Relaxed structures from a DFT study of N on O's site next to Y on Zr's site in HfZrO4 (Pc); polar orthorhombic phase, Hf and Zr in alternate (001) planes, at a 3-fold site of O

They can include metastable forms, forms that only their symmetry keeps from distorting, and reference structures, such as a clean host or a free molecule. Many lattices were held, and may come from another functional. Learned potentials proposed many of the starting structures, and made any amorphous part.

A supercell with the defect (16 Hf, 1 N, 63 O, 1 Y and 15 Zr atoms, charge +2), relaxed in r2SCAN:
96
Lattice="10.5309 0 -0.0159 -0.0154 5.0511 10.1562 5.2654 -10.1022 -0.008" pbc="T T T"
Hf 13.36 -6.231 -0.009
Hf 5.436 -3.894 0.03
Hf 2.807 -1.193 0.022
Hf 8.079 -1.147 0.015
O 11.947 -5.307 1.227
O 9.309 -4.876 1.201
O 1.475 -0.105 1.215
O 9.253 0.278 1.191
O 6.69 -5.267 1.256
O 4.053 -4.855 1.281
O 6.664 -0.205 1.255
O 4.062 0.191 1.262
O 8.625 -7.22 1.748
O 11.256 -3.009 1.735
O 5.961 -7.903 1.789
O 11.232 -7.944 1.787
O 13.871 -7.177 1.837
O 3.305 -2.159 1.849
O 8.58 -2.178 1.799
O 5.98 -2.906 1.883
Zr 7.812 -3.899 2.431
Zr 10.389 -6.229 2.482
Zr 12.979 -3.903 2.496
Zr 5.094 -1.184 2.508
Y 10.482 -1.15 2.469
Zr 2.499 1.21 2.535
Zr 7.746 1.207 2.467
Zr 5.139 -6.208 2.566
O 11.818 -5.315 3.798
O 6.524 -5.062 3.832
O 3.842 -4.838 3.848
O 9.207 -4.828 3.773
O 6.452 -0.161 3.795
O 3.875 0.203 3.822
O 9.188 0.247 3.796
O 1.312 -0.104 3.87
O 7.163 -7.803 4.312
O 9.814 -7.208 4.331
O 12.213 -2.766 4.281
O 15.111 -7.191 4.38
O 4.6 -2.202 4.377
O 7.215 2.106 4.419
O 7.753 -2.78 4.494
Hf 13.351 -6.27 5.052
Hf 8.091 -6.182 5.058
Hf 10.779 -4.044 5.129
Hf 5.346 -3.925 5.146
Hf 2.813 -1.163 5.057
Hf 7.971 -0.753 5.062
Hf 5.38 1.224 5.084
Hf 10.758 1.212 5.065
N 9.052 -2.561 5.159
O 6.658 -5.271 6.339
O 11.954 -5.257 6.336
O 14.569 -4.882 6.334
O 11.969 -0.198 6.33
O 4.043 0.171 6.338
O 9.325 0.216 6.34
O 9.307 -4.914 6.372
O 6.64 -0.117 6.412
O 8.65 -2.297 6.541
O 5.998 -2.866 6.846
O 11.21 -2.879 6.854
O 3.328 -2.204 6.85
O 0.687 2.138 6.913
O 5.925 2.187 6.905
O 3.313 2.862 6.854
O 8.567 2.893 6.903
Zr 15.617 -6.277 7.616
Zr 7.684 -3.975 7.64
Zr 12.998 -3.859 7.641
Zr 5.091 -1.189 7.626
Zr 10.444 -1.149 7.613
Zr 2.492 1.184 7.62
Zr 10.349 -6.264 7.66
Zr 7.715 1.246 7.696
O 6.47 -5.252 8.883
O 11.732 -5.229 8.89
O 9.083 -4.892 8.909
O 14.381 -4.878 8.858
O 6.467 -0.184 8.917
O 11.767 -0.205 8.875
O 9.107 0.144 8.854
O 3.857 0.185 8.907
O 7.141 -2.839 9.337
O 9.748 -2.243 9.302
O 12.416 -2.854 9.437
O 4.512 -2.205 9.414
O 1.905 2.187 9.425
O 9.78 2.842 9.431
O 7.15 2.195 9.48
O 4.532 2.849 9.479
Hf 5.418 -3.866 10.147
Hf 10.671 -3.886 10.135
Hf 8.049 -1.189 10.113
Hf 10.713 1.169 10.122

A supercell with the defect (16 Hf, 1 N, 63 O, 1 Y and 15 Zr atoms, charge +2), relaxed in HSE06:
96
Lattice="10.5309 0 -0.0159 -0.0154 5.0511 10.1562 5.2654 -10.1022 -0.008" pbc="T T T"
Hf 5.43 -8.907 -0.001
Hf 10.683 -8.928 -0.013
Hf 13.356 -6.235 0.001
Hf 5.433 -3.887 0.04
Hf 2.805 -1.197 0.031
Hf 8.075 -1.15 0.026
O 11.957 -5.292 1.237
O 9.317 -4.882 1.209
O 1.484 -0.093 1.222
O 9.261 0.272 1.194
O 6.702 -5.255 1.261
O 4.063 -4.864 1.289
O 6.675 -0.192 1.264
O 4.073 0.181 1.267
O 8.64 -7.234 1.731
O 11.28 -2.984 1.719
O 5.974 -7.887 1.776
O 11.246 -7.928 1.774
O 13.885 -7.191 1.823
O 3.324 -2.174 1.834
O 8.598 -2.196 1.786
O 5.997 -2.888 1.872
Zr 7.813 -3.9 2.437
Zr 10.388 -6.23 2.487
Zr 12.978 -3.897 2.508
Zr 5.093 -1.184 2.519
Y 10.484 -1.14 2.469
Zr 2.5 1.218 2.543
Zr 7.747 1.21 2.475
Zr 5.138 -6.209 2.572
O 11.806 -5.304 3.801
O 6.509 -5.043 3.831
O 9.196 -4.84 3.775
O 6.449 -0.159 3.806
O 3.866 0.192 3.823
O 9.175 0.239 3.797
O 3.83 -4.851 3.852
O 1.305 -0.092 3.874
O 7.153 -7.788 4.293
O 9.804 -7.222 4.312
O 12.215 -2.763 4.271
O 15.101 -7.201 4.364
O 4.592 -2.214 4.362
O 7.203 2.118 4.398
O 7.787 -2.77 4.49
Hf 13.347 -6.276 5.058
Hf 8.093 -6.187 5.067
Hf 10.781 -4.038 5.139
Hf 2.811 -1.164 5.067
Hf 7.974 -0.758 5.071
Hf 5.38 1.228 5.092
Hf 10.758 1.218 5.071
Hf 5.331 -3.927 5.158
N 9.051 -2.562 5.164
O 6.664 -5.262 6.343
O 11.961 -5.242 6.34
O 14.573 -4.897 6.342
O 11.979 -0.187 6.34
O 4.053 0.159 6.345
O 9.339 0.199 6.341
O 9.315 -4.923 6.376
O 6.653 -0.104 6.42
O 8.652 -2.315 6.526
O 6 -2.854 6.833
O 11.219 -2.865 6.846
O 3.337 -2.22 6.84
O 3.324 2.846 6.838
O 0.698 2.155 6.898
O 5.936 2.207 6.89
O 8.579 2.873 6.888
Zr 15.611 -6.281 7.626
Zr 7.675 -3.973 7.645
Zr 12.992 -3.857 7.65
Zr 5.086 -1.193 7.634
Zr 10.442 -1.15 7.62
Zr 2.488 1.187 7.628
Zr 10.343 -6.265 7.667
Zr 7.709 1.251 7.705
O 6.449 -5.234 8.883
O 11.71 -5.214 8.892
O 9.063 -4.904 8.909
O 14.359 -4.893 8.859
O 6.448 -0.17 8.921
O 11.748 -0.19 8.879
O 9.089 0.133 8.852
O 3.838 0.172 8.91
O 7.13 -2.826 9.322
O 9.74 -2.251 9.288
O 12.405 -2.842 9.422
O 4.499 -2.215 9.4
O 1.892 2.204 9.404
O 9.768 2.83 9.415
O 7.135 2.209 9.464
O 4.517 2.837 9.46
Hf 8.046 -1.192 10.117
Hf 10.712 1.179 10.133

A supercell with the defect (16 Hf, 1 N, 63 O, 1 Y and 15 Zr atoms, charge +2), relaxed in PBEsol:
96
Lattice="10.5309 0 -0.0159 -0.0154 5.0511 10.1562 5.2654 -10.1022 -0.008" pbc="T T T"
Hf 13.361 -6.23 -0.009
Hf 5.438 -3.893 0.03
Hf 2.808 -1.196 0.023
Hf 8.078 -1.145 0.011
O 11.946 -5.302 1.234
O 9.31 -4.876 1.209
O 1.475 -0.102 1.219
O 9.251 0.28 1.194
O 6.691 -5.266 1.263
O 4.053 -4.856 1.288
O 6.663 -0.203 1.261
O 4.062 0.191 1.271
O 8.629 -7.223 1.746
O 11.262 -2.997 1.733
O 5.964 -7.901 1.786
O 11.236 -7.937 1.783
O 13.876 -7.18 1.834
O 3.313 -2.165 1.844
O 8.587 -2.182 1.789
O 5.988 -2.901 1.879
Zr 7.814 -3.899 2.431
Zr 10.386 -6.227 2.483
Zr 12.975 -3.904 2.497
Zr 5.093 -1.184 2.508
Y 10.477 -1.137 2.458
Zr 2.497 1.209 2.534
Zr 7.741 1.207 2.466
Zr 5.137 -6.207 2.564
O 11.816 -5.317 3.799
O 6.522 -5.06 3.834
O 9.204 -4.828 3.776
O 6.448 -0.161 3.796
O 3.873 0.202 3.825
O 9.19 0.25 3.794
O 3.839 -4.839 3.85
O 1.311 -0.111 3.869
O 7.163 -7.807 4.306
O 9.814 -7.205 4.325
O 12.225 -2.775 4.28
O 15.112 -7.189 4.375
O 4.601 -2.201 4.372
O 7.215 2.102 4.413
O 7.768 -2.778 4.487
Hf 13.35 -6.271 5.05
Hf 8.091 -6.181 5.055
Hf 10.781 -4.041 5.128
Hf 5.34 -3.928 5.148
Hf 2.817 -1.165 5.056
Hf 7.974 -0.751 5.062
Hf 5.38 1.224 5.083
Hf 10.76 1.21 5.062
N 9.052 -2.567 5.164
O 6.651 -5.276 6.344
O 11.95 -5.256 6.344
O 14.562 -4.885 6.34
O 11.97 -0.196 6.335
O 4.044 0.17 6.345
O 9.326 0.214 6.347
O 9.3 -4.909 6.38
O 6.638 -0.116 6.419
O 8.646 -2.304 6.535
O 5.997 -2.866 6.847
O 11.212 -2.871 6.85
O 3.316 2.86 6.849
O 3.333 -2.207 6.85
O 0.69 2.14 6.911
O 5.928 2.193 6.9
O 8.57 2.888 6.899
Zr 15.611 -6.279 7.613
Zr 7.676 -3.982 7.64
Zr 12.991 -3.858 7.639
Zr 5.089 -1.188 7.624
Zr 10.442 -1.144 7.613
Zr 2.49 1.182 7.617
Zr 10.344 -6.262 7.657
Zr 7.71 1.245 7.694
O 6.466 -5.255 8.886
O 11.727 -5.228 8.893
O 9.08 -4.891 8.914
O 14.377 -4.876 8.858
O 6.465 -0.185 8.92
O 11.765 -0.204 8.878
O 9.106 0.147 8.858
O 3.855 0.186 8.909
O 7.141 -2.841 9.332
O 9.749 -2.239 9.296
O 12.415 -2.855 9.431
O 4.512 -2.201 9.41
O 1.907 2.185 9.418
O 9.78 2.846 9.425
O 7.149 2.194 9.472
O 4.532 2.851 9.47
Hf 5.418 -3.864 10.142
Hf 10.67 -3.884 10.134
Hf 8.049 -1.189 10.112
Hf 10.714 1.173 10.122

A supercell with the defect (16 Hf, 1 N, 63 O, 1 Y and 15 Zr atoms, charge +2), relaxed in RPBE:
96
Lattice="10.5309 0 -0.0159 -0.0154 5.0511 10.1562 5.2654 -10.1022 -0.008" pbc="T T T"
Hf 13.363 -6.23 -0.018
Hf 5.44 -3.896 0.018
Hf 2.81 -1.193 0.014
Hf 8.081 -1.146 0.003
O 11.934 -5.319 1.22
O 9.296 -4.868 1.195
O 6.653 -0.215 1.249
O 1.463 -0.116 1.212
O 9.244 0.288 1.19
O 6.677 -5.278 1.253
O 4.04 -4.844 1.276
O 4.05 0.203 1.261
O 11.223 -7.951 1.805
O 5.951 -7.912 1.809
O 8.615 -7.211 1.768
O 11.229 -3.029 1.763
O 8.563 -2.161 1.822
O 13.86 -7.165 1.861
O 5.967 -2.918 1.9
O 3.288 -2.147 1.871
Zr 7.809 -3.895 2.421
Zr 10.385 -6.225 2.472
Zr 12.973 -3.907 2.485
Zr 5.091 -1.185 2.496
Y 10.474 -1.153 2.459
Zr 2.493 1.204 2.526
Zr 7.744 1.203 2.459
Zr 5.137 -6.201 2.557
O 11.829 -5.331 3.787
O 6.536 -5.078 3.824
O 3.849 -4.818 3.839
O 9.212 -4.814 3.761
O 6.449 -0.166 3.775
O 3.878 0.216 3.814
O 9.203 0.254 3.783
O 1.311 -0.125 3.859
O 7.186 -7.831 4.33
O 9.837 -7.183 4.348
O 12.224 -2.779 4.287
O 15.135 -7.168 4.397
O 4.62 -2.18 4.39
O 7.241 2.077 4.444
O 7.736 -2.789 4.497
Hf 13.355 -6.27 5.044
Hf 8.09 -6.18 5.047
Hf 2.816 -1.166 5.046
Hf 7.968 -0.748 5.046
Hf 10.778 -4.044 5.113
Hf 5.354 -3.92 5.134
Hf 5.377 1.222 5.076
Hf 10.759 1.208 5.058
N 9.047 -2.56 5.155
O 6.645 -5.284 6.336
O 11.94 -5.272 6.333
O 14.556 -4.866 6.329
O 11.956 -0.209 6.324
O 4.029 0.182 6.337
O 9.311 0.23 6.341
O 9.294 -4.903 6.369
O 6.625 -0.135 6.406
O 8.647 -2.288 6.546
O 5.994 -2.876 6.865
O 11.204 -2.886 6.863
O 3.32 -2.195 6.867
O 11.206 2.125 6.922
O 5.914 2.172 6.927
O 3.301 2.874 6.876
O 8.556 2.909 6.927
Zr 10.348 -6.26 7.647
Zr 15.616 -6.271 7.605
Zr 7.683 -3.983 7.631
Zr 12.994 -3.864 7.629
Zr 5.087 -1.189 7.616
Zr 10.441 -1.147 7.603
Zr 2.491 1.179 7.61
Zr 7.713 1.239 7.68
O 14.397 -4.859 8.849
O 9.12 0.159 8.847
O 6.486 -5.274 8.876
O 11.746 -5.246 8.88
O 9.098 -4.877 8.901
O 6.48 -0.202 8.904
O 11.779 -0.224 8.866
O 3.869 0.199 8.897
O 7.161 -2.861 9.348
O 9.765 -2.226 9.311
O 12.436 -2.876 9.449
O 4.534 -2.183 9.43
O 1.931 2.159 9.448
O 7.178 2.168 9.496
O 4.557 2.873 9.496
O 9.808 2.871 9.453
Hf 5.42 -3.869 10.137
Hf 10.675 -3.889 10.127
Hf 8.05 -1.188 10.107
Hf 10.714 1.167 10.112
